[r²SCAN] low-density a-InGaZnO4 model with ρ = 5.24 g·cm⁻³, In atom (bonded to 5 O at 2.06 to 2.23 Å), pristine structure from quench run 4 (remark: such values missed their lab check, which had only other elements; a learned potential made the glass): nuclear quadrupole interaction constant C_Q(¹¹⁵In) = -156 MHz, EFG asymmetry parameter η = 0.80